Computed values

- BOBr in P63/m: r2SCAN meta-GGA volume per atom 22.0 Å³ per atom